DFT results

orthorhombic ordered In0.5Al0.5As0.25Sb0.75 [Pmm2, No. 25] by r2SCAN (remark: without LO-TO splitting) => highest-frequency Γ mode without LO–TO splitting 329 cm⁻¹